Simulation summary

| compound | space group | case | theory | remark | photon energy of vertical emission on electron capture at charge -3, if radiative [eV] | vertical optical transition energy for electron ionization at q = -4 [eV] |
|---|---|---|---|---|---|---|
| monoclinic HfO2 | P21/c | technetium substituting for hafnium, net spin 0 μB at charge -3 and 1 μB at charge -4, in a metastable form at charge -3 | HISS | one charge is never the lowest (negative U); a lower electronic state was found; such values missed their lab check | 0.87 | 2.97 |